Simulation summary

AlN, C(i), total magnetic moment 1 μB for q = +1 and 2 μB for q = 0 by HISS (remark: the spin is unsure) => mass-weighted displacement ΔQ between the charge states (+1/0) 1.42 amu^½ Å, largest displacement of an atom between the charge states (+1/0) 0.23 Å